diffusion of subsurface N toward the Si-terminated ZrSi₂(021) surface, axes c < a < b, the most weakly bound atom of an adsorbed layer of 4.9 N atoms/nm² (3 per cell), with the others left on the surface, from its most stable site 2.58 to 5.16 Å deep to that up to 2.58 Å deep
functional: RPBE + harmonic transition-state theory on rescaled rev-vdW-DF2 geometries and vibrations
remark: not checked against measurements; a lower route may have been missed
log₁₀(k/s⁻¹) at 200 °C: 7.7
log₁₀(k/s⁻¹) at 300 °C: 8.7
log₁₀(k/s⁻¹) at 400 °C: 9.3

O diffusion into the Al/Ir-terminated IrAl(110) surface, the most weakly bound atom of an adsorbed layer of 5.9 O atoms/nm² (3 per cell), with the others left on the surface, from its most stable site on the surface to that up to 2.15 Å deep
functional: RPBE + harmonic transition-state theory on rescaled rev-vdW-DF2 geometries and vibrations
remark: not checked against measurements; rough, as the saddle is mainly a motion of other atoms; the saddle leads to a state with another adatom moved
log₁₀(k/s⁻¹) at 200 °C: -16.7
log₁₀(k/s⁻¹) at 300 °C: -11.5
log₁₀(k/s⁻¹) at 400 °C: -7.9

inward diffusion of H at the Al-terminated Al3Ti(110) surface, the most weakly bound atom of an adsorbed layer of 10.0 H atoms/nm² (7 per cell), with the others left on the surface, from its most stable site on the surface to that up to 2.15 Å deep, no tunneling
functional: BEEF-vdW + harmonic transition-state theory on rescaled rev-vdW-DF2 geometries and vibrations
remark: not checked against measurements
log₁₀(k/s⁻¹) at 200 °C: 7.6
log₁₀(k/s⁻¹) at 300 °C: 8.6
log₁₀(k/s⁻¹) at 400 °C: 9.3

Cl diffusion into the Co/Si-terminated CoSi(100) surface, 1.3 Cl atoms/nm², from its most stable site on the surface to that 2.15 to 4.3 Å deep
functional: RPBE + harmonic transition-state theory on rescaled rev-vdW-DF2 geometries and vibrations
remark: not checked against measurements; a lower route may have been missed; the saddle leads to a state with a displaced host atom
log₁₀(k/s⁻¹) at 200 °C: -91.8
log₁₀(k/s⁻¹) at 300 °C: -73.8
log₁₀(k/s⁻¹) at 400 °C: -61.1